{"formula": "CsRbTe2", "sg": "Pmc21", "case": "+2% biaxial strain in the (001) plane", "xc": "DFT (r2SCAN)", "softest optical mode frequency at q = 0 (negative if unstable) [cm⁻¹]": 25.57}
{"formula": "Cu2CdSiSeTe3", "sg": "Cm", "case": "-3% uniaxial strain along [100]", "xc": "HISS", "remark": "without LO-TO splitting", "highest Γ-point phonon frequency [cm⁻¹]": 409}
{"formula": "AgHg2ScSe3S", "sg": "No. 8", "xc": "evGW@r2SCAN", "calculated Eg (direct) [eV]": 1.766}
{"formula": "BN", "sg": "Fmm2", "case": "at 1 GPa", "xc": "r2SCAN+rVV10", "unit-cell edge length a [Å]": 2.502, "cell parameter along the b axis [Å]": 6.391, "c lattice constant [Å]": 4.325, "ρ [g/cm³]": 2.383, "average nearest-neighbor distance [Å]": 1.443, "shortest N nearest-neighbour distance [Å]": 1.443, "experimental value": "BN (phase not stated) at ambient pressure: density = 2.27 g/cm³ (ceramic)"}
{"formula": "VPd2Cu", "sg": "No. 123", "xc": "mBEEF", "enthalpy of formation [eV/atom]": -0.25}
{"formula": "MoRh2Cu", "sg": "No. 139", "xc": "DFT (PBEsol)", "calculated band gap [eV]": 0.00}
{"formula": "Pb5Se4Te", "sg": "No. 160", "case": "lattice parameters set to Hg5Se4Te values", "xc": "hybrid DFT (HSE06)", "calculated Eg (direct) [eV]": 0.683}
{"formula": "Pb4SSeTe2", "sg": "No. 160", "xc": "MACE-MPA-0 (machine-learned potential)", "bulk modulus B [GPa]": 41}
{"formula": "WNi4", "sg": "No. 87", "case": "[100] axis strained uniaxially by +2%", "xc": "DFT (r2SCAN)", "c lattice constant [Å]": 3.484, "ρ [g/cm³]": 12.18, "average nearest-neighbor distance [Å]": 2.490, "shortest Ni nearest-neighbour distance [Å]": 2.487, "longest center-to-vertex distance in the Ni coordination polyhedron [Å]": 2.577, "mean transverse normal strain [%]": -0.718, "experimental value": "unstrained WNi4 (tetragonal b.c., ordered, I4/m): a = 5.73, c = 3.553 Å (X-ray diffraction)"}
{"formula": "Ba4BiAs3O10", "sg": "No. 1", "xc": "DFT (r2SCAN)", "average volume per atom [A^3/atom]": 17.8}
{"formula": "RbC2N2I3", "sg": "Pmmn", "xc": "DFT (PBEsol)", "enthalpy of formation [eV/atom]": -0.06}
{"formula": "YTlSSe", "sg": "No. 187", "case": "[0001] axis strained uniaxially by -1.2%", "xc": "DFT (r2SCAN)", "ΔE vs. the undeformed cell [meV/atom]": 0.840, "longitudinal stress in uniaxial tension (+) or compression (−) [GPa]": -0.810}
{"formula": "Cs2PoI6", "sg": "No. 87", "case": "+3% (001) biaxial strain", "xc": "DFT (PBEsol)", "ΔE vs. the undeformed cell [meV/atom]": 2.466, "average in-plane normal stress (+ tensile, − compressive) [GPa]": 0.304}
{"formula": "Ti5MoCo4", "sg": "No. 123", "xc": "DFT-LDA", "DOS within ~0.2 eV of EF [states/eV per atom]": 1.034}
{"formula": "C", "sg": "No. 166", "xc": "hybrid DFT (HSE06)", "calculated band gap [eV]": 0.00, "experimental value": "C (diamond, Fd-3m): band gap = 5.4 eV (0 K)"}
{"formula": "YPdCdGe2", "sg": "No. 119", "xc": "r2SCAN+SOC", "calculated band gap [eV]": 0.00}
{"formula": "In2GaTeSe2", "sg": "P3m1", "case": "-0.8% uniaxial strain along [11-20]", "xc": "PET-OMAD-S+D3(BJ) (machine-learned potential)", "average volume per atom [A^3/atom]": 27.4}
{"formula": "NbVMn2", "sg": "No. 225", "xc": "vdW-DF-C09", "remark": "doubtful", "mean Fermi speed [10⁵ m/s]": 3.452}
{"formula": "CaMg3Sc2Ag6", "sg": "No. 107", "xc": "PET-OMAD-S (machine-learned potential)", "bulk modulus B [GPa]": 63}
{"formula": "B2 PdAl", "sg": "No. 221", "case": "strained +3.38% in shear between [110] and [001]", "xc": "DFT (r2SCAN)", "average nearest-neighbor distance [Å]": 2.601, "shortest Pd nearest-neighbour distance [Å]": 2.601, "longest center-to-vertex distance in the Pd coordination polyhedron [Å]": 2.685}
{"formula": "La4PAsSb2", "sg": "No. 10", "case": "under uniaxial strain of +1% in the [001] direction, other dimensions fixed", "xc": "PET-OMat-S (machine-learned potential)", "remark": "without LO-TO splitting", "highest Γ-point phonon frequency [cm⁻¹]": 196}
{"formula": "WCoPt", "sg": "No. 44", "xc": "DFT (PBEsol)", "remark": "without LO-TO splitting", "highest Γ-point phonon frequency [cm⁻¹]": 233}
{"formula": "BaBi2O4", "sg": "C2/m", "case": "+1.2% biaxial strain in the (100) plane", "xc": "TASK", "calculated band gap [eV]": 3.91}
{"formula": "Ga2AlBP4", "sg": "No. 156", "case": "+3% (10-10) biaxial strain", "xc": "hybrid DFT (HSE06)", "calculated band gap [eV]": 1.23}
{"formula": "Be2Ti", "sg": "No. 191", "xc": "DFT (r2SCAN)", "ρ [g/cm³]": 3.211, "average nearest-neighbor distance [Å]": 2.283, "unit-cell edge length a [Å]": 3.701, "c lattice constant [Å]": 2.872, "average nearest-neighbor distance at the 12-coordinate Ti site [Å]": 2.575, "experimental value": "Be2Ti (Fd-3m): density = 3.23 g/cm³"}
{"formula": "ScInGeAl", "sg": "No. 2", "xc": "rev-vdW-DF2", "DOS within ~0.4 eV of EF [states/eV per atom]": 0.404}
{"formula": "Li2InGaSe4", "sg": "No. 121", "xc": "hybrid DFT (HSE06)", "calculated band gap [eV]": 2.25}
{"formula": "TiSi4C5", "sg": "No. 119", "xc": "DFT (PBEsol)", "C33 [GPa]": 353.3, "C44 [GPa]": 82.92, "ν (Hill average)": 0.287, "longitudinal sound velocity vl (polycrystalline) [km/s]": 10.13, "transverse wave speed cT in a polycrystalline solid [km/s]": 5.543, "θD^el [K]": 831.4}
{"formula": "ScAuGe", "sg": "No. 216", "xc": "RPA@r2SCAN", "enthalpy of formation [eV/atom]": -0.67}
{"formula": "CaMgS2", "sg": "P4/mmm", "xc": "DFT (r2SCAN)", "directionally averaged hole effective mass (harmonic mean) [m_0]": 0.495}
{"formula": "Li2YGaTe4", "sg": "No. 82", "xc": "hybrid DFT (HSE06)", "calculated band gap [eV]": 2.38}
{"formula": "ZrNi2P2", "sg": "I4/mmm", "case": "+1% biaxial strain in the (100) plane, other dimensions held", "xc": "r2SCAN+rVV10", "DOS within ~0.2 eV of EF [states/eV per atom]": 0.365, "ΔE vs. the undeformed cell [meV/atom]": 3.639, "average in-plane normal stress (+ tensile, − compressive) [GPa]": 4.242}